formula	system	method	remark	minimum-energy charge state q [e]
extra Pt atom in fluorosilicate glass (SiOF) with 7% F	EF at midgap	HSE06 on r2SCAN geometries	not checked against measurements; the glass is a bond-switching model	0.00
nickel interstitial in amorphous SiBCN with 8% hydrogen	EF at midgap	DD-PBE0 on r2SCAN geometries	not checked against measurements; the glass is a bond-switching model; the guest binds to a flaw of the glass in some cells	0.00